Simulation summary

According to DFT-PBEsol, a sheet of ReTeSe has an E_vac − EF of 4.12 eV.
According to DFT-PBEsol, a two-dimensional (2D) nanosheet of FeMnTe₂ has an E_vac − EF of 4.40 eV.
At the DFT-PBE level, a sheet of NbWS4 shows an E_vac − EF of 5.93 eV.
At the DFT-PBE level, a two-dimensional (2D) nanosheet of SnTiSe₂Te₂ (fixed HfSnSe₂Te₂ cell) (remark: doubtful) shows an E_vac − EF of 5.09 eV.
At the DFT-PBE level, a two-dimensional (2D) nanosheet of ZrSnSe₂Te₂ (remark: doubtful) shows an E_vac − EF of 5.51 eV.
At the DFT-PBEsol level, a two-dimensional (2D) nanosheet of SnTiS₄ (remark: doubtful) shows an E_vac − EF of 6.61 eV.
According to DFT-PBEsol, a two-dimensional (2D) nanosheet of SbTe₂ has an E_vac − EF of 5.05 eV.
At the DFT-PBE level, a two-dimensional (2D) nanosheet of SnTaS₄ (both in-plane lattice constants changed by +1.2%) shows an E_vac − EF of 5.62 eV.
According to DFT-PBEsol, a two-dimensional (2D) nanosheet of NbS₂ (fixed MoS₂ cell) has an E_vac − EF of 5.95 eV.
According to PBE+D3(BJ), a two-dimensional (2D) nanosheet of Si has an E_vac − EF of 4.72 eV.
At the DFT-PBE level, a two-dimensional (2D) nanosheet of C (in-plane uniaxial ε = -2%, ⊥ shortest lattice translation) (remark: doubtful) shows an E_vac − EF of 4.18 eV.
At the WC level, a two-dimensional (2D) nanosheet of CrSbS₃ (both in-plane lattice constants changed by -1.2%) (remark: doubtful) shows an E_vac − EF of 5.14 eV.
At the DFT-PBE level, a sheet of NbWS2Se2 shows an E_vac − EF of 5.55 eV.
At the HSE03 level, a two-dimensional (2D) nanosheet of Sn₂ZrHfSe₈ (in-plane uniaxial ε = -2.4%, ⊥ shortest lattice translation) (remark: doubtful: the step to a band edge, which was taken from another method's bands, may not hold here) shows an E_vac − EF of 6.12 eV.
According to DFT-PBEsol, a two-dimensional (2D) nanosheet of MoSnS₄ (both in-plane lattice constants changed by +1%) has an E_vac − EF of 6.00 eV.
At the DFT-PBE level, a two-dimensional (2D) nanosheet of VTiO₄ (in-plane uniaxial ε = -0.75%, ⊥ shortest lattice translation) shows an E_vac − EF of 6.28 eV.